| Crystal | Space group | Case | Functional | Remark | Result |
|---|---|---|---|---|---|
| MoReSe₄ | - | atomically thin sheet, -0.8% uniaxial strain in its plane, at right angles to a shortest lattice vector | LDA | - | E_vac − EF 4.57 eV |
| Cu₃HgC | Pm-3m | -1.2% biaxial strain in the (001) plane | PBE | - | electronic DOS in a window of about ±0.2 eV centered on the Fermi energy 0.305 states/eV per atom; ΔE vs. the undeformed cell 2.786 meV per atom; average in-plane stress (tensile positive) -3.035 GPa |
| wurtzite AlP | P63mc | - | LDA | - | orientationally averaged effective hole mass (harmonic average) 0.447 m0; arithmetic mean of the Voigt and Reuss shear moduli 45.49 GPa; E_Hill 116.8 GPa; elastic stiffness constant C11 157.6 GPa; elastic stiffness constant C12 63.69 GPa |
| AuCu₄Al₅ | C2/m | - | r2SCAN | - | electronic DOS in a window of about ±0.2 eV centered on the Fermi energy 0.202 states/eV per atom |
| ZrSi5N8 | I-4 | on the lattice of GeSi5N8 | PBE | - | average distance from each atom to its closest neighbor 1.735 angstrom; mean distance between the zirconium site and the 4 closest atoms 1.972 angstrom |
| LaLuO₃ | P3m1 | +2.4% biaxial strain in the (0001) plane, other dimensions held | PBE | without LO-TO splitting | top zone-centre optical mode 508 cm^-1 |
| Ti₃VO₈ | C2/m | +3% uniaxial strain along [010], other dimensions held | r2SCAN | - | net magnetic moment μ 0.08 μ_B/atom |
| GaAl5P6 | Cm | - | revPBE | - | theoretical smallest valence-to-conduction band gap at the same k-point 2.096 eV |